Calculated properties

surface reaction CH₂CHCHCH₂* + O* ⟶ CH₂CHCCH₂* + OH* on the Ru(101̄5) slab by rev-vdW-DF2 => C-H bond length in the transition state (breaking bond) 1.42 angstrom, length of the forming H-O bond in the transition state 1.21 angstrom, ν‡ (magnitude of the imaginary frequency, fixed slab) 1348 cm-1, net Bader charge of the adsorbate at the transition state -1.25 e, ZPE difference between transition state and initial state -0.21 eV
the reaction cyclo[C(CH2CH3)CH2CH2CH2CHCH]* → cyclo[C(CH2CH3)CH2CH2CHCHCH]* + H* on Mo(110) by rev-vdW-DF2 => C-H bond length in the transition state (breaking bond) 1.49 angstrom, ν‡ (magnitude of the imaginary frequency, fixed slab) 898 cm-1, net Bader charge of the adsorbate at the transition state -0.91 e, ZPE difference between transition state and initial state -0.13 eV
the reaction CH3CH(CH)NC(CH3)O* → CH3CH(C)NC(CH3)O* + H* on Co(0001) by rev-vdW-DF2 => C-H bond length in the transition state (breaking bond) 1.68 angstrom, ν‡ (magnitude of the imaginary frequency, fixed slab) 702 cm-1, net Bader charge of the adsorbate at the transition state -1.05 e, ZPE difference between transition state and initial state -0.12 eV
the reaction cyclo[CH(CH2CH3)CH2CH2CH2CH2]* → cyclo[C(CH2CH3)CH2CH2CH2CH2]* + H* on Rh(111) by rev-vdW-DF2 => C-H bond length in the transition state (breaking bond) 1.59 angstrom, ν‡ (magnitude of the imaginary frequency, fixed slab) 861 cm-1, net Bader charge of the adsorbate at the transition state 0.01 e, ZPE difference between transition state and initial state -0.17 eV
reaction cyclo[CH2CH2CHCHCH]* → CpH* + H* on Si-terminated HfSi(210) (axes b < c < a) by rev-vdW-DF2 => C-H bond length in the transition state (breaking bond) 1.64 angstrom, ν‡ (magnitude of the imaginary frequency, fixed slab) 680 cm-1, net Bader charge of the adsorbate at the transition state -0.66 e, ZPE difference between transition state and initial state -0.12 eV
CH₂N* dissociation to HCN* and H* on Mo/Si-terminated t-MoSi₂(110) by rev-vdW-DF2 => C-H bond length in the transition state (breaking bond) 1.60 angstrom, ν‡ (magnitude of the imaginary frequency, fixed slab) 709 cm-1, net Bader charge of the adsorbate at the transition state -1.83 e, ZPE difference between transition state and initial state -0.15 eV
H atom transfer from adsorbed CHCCHC to the Al-terminated θ-CuAl₂(001) surface, leaving CHCCC* by rev-vdW-DF2 => C-H bond length in the transition state (breaking bond) 1.47 angstrom, ν‡ (magnitude of the imaginary frequency, fixed slab) 1186 cm-1, net Bader charge of the adsorbate at the transition state -3.65 e, ZPE difference between transition state and initial state -0.17 eV
the reaction CH2CC* → CHCC* + H* on Cu(111) by rev-vdW-DF2 => C-H bond length in the transition state (breaking bond) 1.76 angstrom, ν‡ (magnitude of the imaginary frequency, fixed slab) 1022 cm-1, net Bader charge of the adsorbate at the transition state -0.96 e, ZPE difference between transition state and initial state -0.18 eV
surface reaction CH₂C_ads → CHC_ads + H_ads on HfN(100), Hf/N termination by rev-vdW-DF2 (remark: the program warned about an electronic state) => C-H bond length in the transition state (breaking bond) 1.73 angstrom, ν‡ (magnitude of the imaginary frequency, fixed slab) 562 cm-1, net Bader charge of the adsorbate at the transition state -1.20 e, ZPE difference between transition state and initial state -0.11 eV
bond scission in CH₃CH₂CH* yielding CH₃CH₂C* + H* on Si-terminated TiSi(210) (axes chosen so that b < c < a) by rev-vdW-DF2 => C-H bond length in the transition state (breaking bond) 1.65 angstrom, ν‡ (magnitude of the imaginary frequency, fixed slab) 1009 cm-1, net Bader charge of the adsorbate at the transition state -1.38 e, ZPE difference between transition state and initial state -0.15 eV
the reaction HCO* → CO* + H* on Al/Ir-terminated IrAl(110) by rev-vdW-DF2 => C-H bond length in the transition state (breaking bond) 1.20 angstrom, ν‡ (magnitude of the imaginary frequency, fixed slab) 150 cm-1, net Bader charge of the adsorbate at the transition state -0.24 e, ZPE difference between transition state and initial state -0.10 eV
reaction CH2CHCHC* → CHCHCHC* + H* on Si-terminated ZrSi2(021) (axes c < a < b) by rev-vdW-DF2 => C-H bond length in the transition state (breaking bond) 1.79 angstrom, ν‡ (magnitude of the imaginary frequency, fixed slab) 904 cm-1, net Bader charge of the adsorbate at the transition state -2.43 e, ZPE difference between transition state and initial state -0.16 eV
surface reaction CH₃CCH* + O* ⟶ CH₂CCH* + OH* on the W(110) slab by rev-vdW-DF2 => C-H bond length in the transition state (breaking bond) 1.50 angstrom, length of the forming H-O bond in the transition state 1.18 angstrom, ν‡ (magnitude of the imaginary frequency, fixed slab) 1229 cm-1, net Bader charge of the adsorbate at the transition state -2.11 e, ZPE difference between transition state and initial state -0.15 eV
surface reaction CH₃CH₂CC_ads → CH₃CHCC_ads + H_ads on CoSi₂(110), Co/Si termination by rev-vdW-DF2 => C-H bond length in the transition state (breaking bond) 1.64 angstrom, ν‡ (magnitude of the imaginary frequency, fixed slab) 734 cm-1, net Bader charge of the adsorbate at the transition state -2.21 e, ZPE difference between transition state and initial state -0.15 eV
surface reaction CH₃CH(CH)NCHCNC(CH₂)CH₂* + O* ⟶ CH₃CH(C)NCHCNC(CH₂)CH₂* + OH* on the Ni(111) slab by rev-vdW-DF2 => C-H bond length in the transition state (breaking bond) 1.46 angstrom, length of the forming H-O bond in the transition state 1.32 angstrom, ν‡ (magnitude of the imaginary frequency, fixed slab) 1651 cm-1, net Bader charge of the adsorbate at the transition state -1.86 e, ZPE difference between transition state and initial state -0.14 eV
the reaction Ir(EtCp)(CO)2* → Ir(cyclo[C(CHCH3)CHCHCHCH])(CO)2* + H* on Ir(111) by rev-vdW-DF2 => C-H bond length in the transition state (breaking bond) 1.59 angstrom, ν‡ (magnitude of the imaginary frequency, fixed slab) 560 cm-1, net Bader charge of the adsorbate at the transition state -0.12 e, ZPE difference between transition state and initial state -0.19 eV
surface reaction CH₃CH₂CH₂CH₃_ads → CH₃CH₂CH₂CH₂_ads + H_ads on NiSi(010) terminated by both Ni and Si atoms (axis convention b < a < c) by rev-vdW-DF2 => C-H bond length in the transition state (breaking bond) 1.40 angstrom, ν‡ (magnitude of the imaginary frequency, fixed slab) 1343 cm-1, net Bader charge of the adsorbate at the transition state -0.25 e, ZPE difference between transition state and initial state -0.16 eV
the reaction (Cp)* → cyclo[CCHCHCHCH]* + H* on Ni-terminated δ-Ni2Si(100) (axes b < a < c) by rev-vdW-DF2 => C-H bond length in the transition state (breaking bond) 1.82 angstrom, ν‡ (magnitude of the imaginary frequency, fixed slab) 530 cm-1, net Bader charge of the adsorbate at the transition state -0.39 e, ZPE difference between transition state and initial state -0.09 eV
the reaction CH3C(CH3)C(CH3)CH3* → CH3C(CH2)C(CH3)CH3* + H* on Ru/Si-terminated CsCl-type RuSi(110) by rev-vdW-DF2 => C-H bond length in the transition state (breaking bond) 1.66 angstrom, ν‡ (magnitude of the imaginary frequency, fixed slab) 786 cm-1, net Bader charge of the adsorbate at the transition state -0.21 e, ZPE difference between transition state and initial state -0.13 eV
reaction Ni(iPr-amd)2* → Ni(CH3CH(CH2)NC(CH3)NCH(CH3)CH3)(iPr-amd)* + H* on Al/Ni-terminated NiAl(110) precovered with 21.9 Ni per nm², 1.64 nm² cell, iPr-amd: N,N'-diisopropylacetamidinate by rev-vdW-DF2 (remark: the barrier may be far too high, as the path may not begin at the reactant's lowest pose) => C-H bond length in the transition state (breaking bond) 1.57 angstrom, ν‡ (magnitude of the imaginary frequency, fixed slab) 924 cm-1, net Bader charge of the adsorbate at the transition state -0.25 e, ZPE difference between transition state and initial state -0.14 eV
dissociation step HCp(ad) → Cp(ad) + H(ad) on the Al/Sc termination of Al₃Sc(111) by rev-vdW-DF2 => C-H bond length in the transition state (breaking bond) 1.44 angstrom, ν‡ (magnitude of the imaginary frequency, fixed slab) 877 cm-1, net Bader charge of the adsorbate at the transition state -1.41 e, ZPE difference between transition state and initial state -0.17 eV